Simulation summary

With HSE06, we obtain for Ba3Ti2O7 (I4/mmm) a calculated band gap of 3.39 eV.
Calculations on hexagonal LaFrO<sub>2</sub> (P6<sub>3</sub>/mmc) with HSE06 with spin-orbit coupling yield a calculated band gap of 4.03 eV.
Calculations on monoclinic BiRa<sub>2</sub>F<sub>7</sub> (Cm) with r²SCAN yield a density of 7.13 g/cm³, an energy above competing phases of 58 meV/atom and a cohesive energy of 4.61 eV/atom.
Calculations on tetragonal BiMnLi (P4/nmm) with HSE06 yield a calculated band gap of 0.85 eV.
With optB86b-vdW, we obtain for orthorhombic SnI<sub>2</sub> (Cmcm) a volume of 41.2 Å³/atom.
With r²SCAN, we obtain for orthorhombic Ba<sub>3</sub>O<sub>4</sub> (Imm2) an electronic permittivity of 3.67, a lowest optical vibration at Γ of 48 cm⁻¹, a highest vibration at Γ, with the longitudinal shift of 946 cm⁻¹ and a mean frequency of the polar vibrations of 109 cm⁻¹.
Calculations on chalcopyrite CuGaS2 (I-42d) with HSE06+D3 yield a calculated least direct gap of 2.34 eV, a density of 4.51 g/cm³ and an energy above competing phases of -100 meV/atom. In experiments on it, the band gap is 2.4 eV (chalcopyrite, 300 K) and the density is 4.4 g/cm³ (gallite, calculated from crystal cell).
With r2SCAN+rVV10, we obtain for orthorhombic ZrHf<sub>2</sub>N<sub>3</sub>I<sub>3</sub> (Pmmn) (remark: or more) an electron mass in the heaviest direction of 50 mₑ.